{"formula": "Ta5 W4", "sg": "I4/mmm", "xc": "r²SCAN+rVV10", "intermediate-to-maximum principal plasma frequency ratio": 0.78, "α_sol (flat surface) [%]": 37, "visible light transmission (VLT) at 10 nm film thickness [%]": 22, "−ε_1/ε_2 at 1064 nm": 0.82, "R at 1064 nm [%]": 77, "reflectance contrast between polarisations at 1064 nm [points]": 0}
{"formula": "gadolinium zirconate pyrochlore", "xc": "HSE06", "computed E_g [eV]": 4.7}
{"formula": "Bi6 Fe1 Nb3 O18", "sg": "P1", "xc": "r²SCAN", "shear modulus [GPa]": 48, "modulus of elasticity in tension [GPa]": 117}
{"formula": "zinc thioaluminate", "sg": "Fd-3m", "xc": "ensemble Monte Carlo (on r²SCAN's valleys corrected by HSE06)", "relative decrease in electron velocity between the peak-velocity field and twice that field [%]": 23, "maximum electron drift velocity [10⁷ cm/s]": 1.39, "field required for 90% of maximum electron velocity [kV/cm]": 190, "electron drift mobility in the field direction from Monte Carlo simulation [cm²/(V s)]": 160, "field E_p at the maximum of the electron velocity-field characteristic [kV/cm]": 270, "ensemble-averaged electron energy at a field strength of 100 kV/cm [eV]": 0.060}
{"formula": "Co3 Mn1 Si4", "sg": "R3", "xc": "r²SCAN", "volume per atom [Å³ per atom]": 11}
{"formula": "(301)-oriented Nb8 V1 surface", "sg": "I4/mmm", "xc": "r²SCAN", "work function [eV]": 4.5}
{"formula": "As2 Cu4 K1", "sg": "R-3m", "xc": "r²SCAN+rVV10", "magnetic moment [μB/atom]": 0.0}
{"formula": "S3 Sb1 Y1", "sg": "P21/m", "xc": "r²SCAN+D4", "volume per atom [Å³ per atom]": 23}